Calculated properties

Within r²SCAN, Ag<sub>2</sub>ZnSiS<sub>4</sub> (space group Pc) is found to have a thermal-expansion term (dE_g/dT)_TE at 300 K of -0.07 meV/K, a zero-point lattice expansion (ZPLE) contribution to the band gap ZPR of -20 meV and a thermal expansion (TE) correction to the static-lattice bandgap at 300 K of -30 meV.